Calculated properties

When Mg₂RhH₅ [P4/nmm] is calculated with DFT (r2SCAN), the mean atomic volume is 8.9 A^3/atom.
When CaPt₂GaSn [P4/nmm] is calculated with DFT (r2SCAN), the mean atomic volume is 20.5 A^3/atom.